First-principles data

Si<sub>2</sub>H<sub>6</sub> on Si-terminated NbSi<sub>2</sub>(10-12) with 16.3 F atoms per nm² preadsorbed, 1.53 nm² of surface per periodic cell | rev-vdW-DF2 (remark: the surface itself rearranges; it may split as it lands; the layer has a lower arrangement that the search missed; may include a further rebuilding of the surface) | adsorbate Si–H bond length 1.49 angstrom | intra-adsorbate Si–Si bond length 2.35 angstrom